First-principles data

Ta(110) slab, initially bare, with O surface coverage of 13.0 atoms per square nanometre, surface area of 0.92 nm² per cell; r2SCAN+rVV10 (remark: from a provisional projection); initial-state average ICOHP of the back bonds to Ta left unbroken, for surface Ta that gains 2 added O neighbours -2.38 eV; post-modification mean ICOHP of surviving Ta-Ta back bonds at surface Ta bonded to 2 added O -1.90 eV